## F6FePdRb (R-3m, rhombohedral)
r2SCAN+U results
enthalpy of formation: -2.34 eV atom⁻¹

## Na2O3Pd (C2/m, monoclinic)
HSE06+D3 results
enthalpy of formation: -1.15 eV atom⁻¹

## Co4InMn2Sb (P4/mmm, tetragonal)
r2SCAN results
enthalpy of formation: -0.09 eV atom⁻¹

## Br6Cu2Hf (R-3, rhombohedral)
r2SCAN+rVV10 results
enthalpy of formation: -1.00 eV atom⁻¹

## sodium bismuth disulfide (Fdd2, orthorhombic)
HSE06+D3 results
enthalpy of formation: -0.86 eV atom⁻¹

## F6MnPd2 (P21, monoclinic)
r2SCAN+U results
enthalpy of formation: -1.90 eV atom⁻¹

## Cs5Cu2F8 (Immm)
PBE results
enthalpy of formation: -2.22 eV atom⁻¹

## Na3NbSe4 (Cmc21, orthorhombic)
PBE results
enthalpy of formation: -0.97 eV atom⁻¹